Calculated properties

compound  space group  case  method  effective mass of electrons [m_e]
SnGe3Si2N8  Pm  +2.4% uniaxial strain parallel to [100]  WC  0.31
GaInO3  R-3  -2.4% [1-100] uniaxial strain, lateral dimensions fixed  DFT (PBEsol)  0.18